DFT results

MgCdZnHgSe4 in Pmm2; AM05; volume per atom 26.6 Å^3/atom